AM05 gives Pd2GeSi (P4/mmm) a volume of 15 Å³/atom.